* amorphous In2O3, O atom (bonded to 4 In at 2.10 to 2.30 Å), defect-free, quenched sample 6: r2SCAN (remark: such values missed their lab check; a learned potential made the glass) nuclear quadrupole coupling constant C_Q of ¹⁷O 2.48 MHz, asymmetry parameter η of the electric field gradient tensor 0.65
* amorphous indium-gallium oxide (1:2 In:Ga), O atom (bonded to 1 In and 2 Ga; 3.03 Å from the defect) at interstitial H (charge -1; as H on metal; nearest metals Ga at 1.7 Å, In at 1.9 Å, Ga at 3.1 Å, Ga at 3.2 Å and In at 3.2 Å): LAK on r2SCAN geometries (remark: such values missed their lab check; a learned potential made the glass; usually not the lowest form at this charge; includes a lasting rearrangement of the glass) nuclear quadrupole coupling constant C_Q of ¹⁷O 4.03 MHz
* amorphous In-Ga oxide (In:Ga = 1:1), O atom (bonded to 3 In and 1 Ga at 1.89 to 2.30 Å), defect-free, quenched sample 5: r2SCAN (remark: such values missed their lab check; a learned potential made the glass) nuclear quadrupole coupling constant C_Q of ¹⁷O 2.30 MHz, asymmetry parameter η of the electric field gradient tensor 0.25
* amorphous phase of In-Ga-Zn-O with 1:4:1 cation stoichiometry, O atom (bonded to 1 In and 2 Ga; 2.90 Å from the defect) at an O vacancy with one H 2.5 Å away (charge +1; as H on metal; the missing O was bonded to 3 Ga; the metals nearest to the vacant site are Ga at 1.8 Å, Ga at 2.2 Å, Ga at 2.3 Å, Zn at 2.8 Å and Ga at 3.1 Å): LAK on r2SCAN geometries (remark: such values missed their lab check; a learned potential made the glass) nuclear quadrupole coupling constant C_Q of ¹⁷O -4.94 MHz
* amorphous Ga-Zn oxide (Ga:Zn = 2:1), O atom (bonded to 3 Ga; 3.93 Å from the defect) at an O vacancy (charge +2; the missing O was bonded to 3 Ga; nearest metals Ga at 2.1 Å, Ga at 2.1 Å, Ga at 2.6 Å, Ga at 2.8 Å and Zn at 2.9 Å): HSE06 on r2SCAN geometries (remark: such values missed their lab check; a learned potential made the glass) nuclear quadrupole coupling constant C_Q of ¹⁷O 5.49 MHz
* amorphous phase of In-Ga-Zn-O with 2:3:1 cation stoichiometry, O atom (bonded to 1 In, 2 Ga and 1 Zn at 1.89 to 2.33 Å), non-defective cell, melt-quench realization 4: r2SCAN (remark: such values missed their lab check; a learned potential made the glass) nuclear quadrupole coupling constant C_Q of ¹⁷O -2.81 MHz, asymmetry parameter η of the electric field gradient tensor 0.81
* amorphous In-Ga-Zn oxide (In:Ga:Zn = 10:1:1), O atom (bonded to 2 In and 1 Ga; 3.68 Å from the defect) at an O vacancy holding one H (charge -1; as H on metal; the missing O was bonded to 3 In and 1 Ga; nearest metals In at 1.8 Å, Ga at 1.9 Å, In at 2.4 Å, In at 2.8 Å and In at 3.4 Å): LAK on r2SCAN geometries (remark: such values missed their lab check; a learned potential made the glass; it may ionize in a larger cell; metals trap two of the electrons, and in HSE06 such forms are almost never as stable as charge +1) nuclear quadrupole coupling constant C_Q of ¹⁷O 4.97 MHz
* amorphous gallium-zinc oxide (1:2 Ga:Zn), O atom (bonded to 4 Zn; 2.63 Å from the defect) at an O vacancy holding two H (charge 0; as two H on metals; the missing O was bonded to 1 Ga and 3 Zn; nearest metals Ga at 1.7 Å, Zn at 2.2 Å, Zn at 2.4 Å, Zn at 2.5 Å and Zn at 3.3 Å): r2SCAN (remark: such values missed their lab check; a learned potential made the glass; includes a lasting rearrangement of the glass) nuclear quadrupole coupling constant C_Q of ¹⁷O -1.32 MHz, asymmetry parameter η of the electric field gradient tensor 0.81